First-principles data

| Compound | Functional | Remark | Reaction energy with each species adsorbed separately [eV] |
|---|---|---|---|
| the reaction CHCCCHCHO* + O* → CHCCCHCO* + OH* on Rh(100) | r²SCAN+rVV10//rev-vdW-DF2 | not checked against measurements | -0.48 |
| conversion of Ni(CH3C(O)CHC(CH2)O) to Ni plus CH3C(O)CHC(CH2)O (all adsorbed) on a NiAl(100) slab terminated by Al atoms | RPBE//rev-vdW-DF2 | this method puts whole depositions too far uphill | -0.49 |